r2SCAN+U predicts that rhombohedral Mg2FeSbO6 (No. 146) has an average Bader volume per Mg atom of 4.7 Å3, an average Bader volume per Fe atom of 7.8 Å3, an average Bader volume per Sb atom of 9.0 Å3 and an average Bader volume per O atom of 13.2 Å3.